Calculated properties

MgO in I41md by r2SCAN+U => ΔEf -2.63 eV per atom; vs observed: MgO (Fm-3m): formation enthalpy = -601.6 kJ/mol (298 K, microcrystal)